First-principles data

- ordered Mg0.2Hg0.8Te (I-4m2, no. 119): PBEsol calculated energy of the lowest unoccupied state relative to the highest occupied state 0.000 eV
- Sr6In12PbAs11 (P31m): HSEsol (remark: doubtful: the moment doesn't fit the electron count, so bands are partly filled on this k-mesh) calculated energy of the lowest unoccupied state relative to the highest occupied state 0.000 eV, largest atomic spin magnetic moment 0.080 Bohr magnetons
- In2B2AsP3 (Pm), Cd substituting for In (next to 4 P), 25% Cd: PW91 calculated energy of the lowest unoccupied state relative to the highest occupied state 0.000 eV
- Sn2Si5Ge7 (Imm2, no. 44): PBE calculated energy of the lowest unoccupied state relative to the highest occupied state 0.000 eV
- ordered HfSe1.5Te0.5 (P2_1/m, no. 11): r²SCAN+rVV10 calculated energy of the lowest unoccupied state relative to the highest occupied state 0.000 eV
- ordered Ge0.4Si0.6 (C2/m, no. 12): PBEsol calculated energy of the lowest unoccupied state relative to the highest occupied state 0.172 eV
- Na14Mn2O9 (P-3), neutral Na vacancy (site 1 of 3), 25-atom cell: HSE06 calculated energy of the lowest unoccupied state relative to the highest occupied state 1.872 eV, total magnetization of the cell 9 Bohr magnetons, largest atomic spin magnetic moment 4.441 Bohr magnetons
- CuAu-type In0.5Ga0.5As, under +1.5% of biaxial strain in the (001) plane: PBE calculated energy of the lowest unoccupied state relative to the highest occupied state 0.000 eV
- HfZrS2Se2 (P3m1), Sb substituting for Se (next to 3 Hf), 1 in 8: PBE+D3(BJ) calculated energy of the lowest unoccupied state relative to the highest occupied state 0.000 eV
- In3GaSe3S (P3m1, no. 156), gallium-site silicon (Si_Ga), 1 in 4: HSE06 calculated energy of the lowest unoccupied state relative to the highest occupied state 0.000 eV
- KPt2Se3 (R-3m, no. 166), neutral missing selenium atom (v_Se), 24-atom cell: r2SCAN calculated energy of the lowest unoccupied state relative to the highest occupied state 0.152 eV
- TiSnS4 (P-3m1): LDA calculated energy of the lowest unoccupied state relative to the highest occupied state 0.151 eV